Simulation summary

TaSiC2(11-20) surface in R3m, #160, 8.0 Å thick layer / LDA / D(E) averaged from about 0.2 eV below to about 0.2 eV above E_F: 0.254 states/eV per atom
MgLu in P-6m2, #187 / PBE / theoretical band-gap energy: 0.00 eV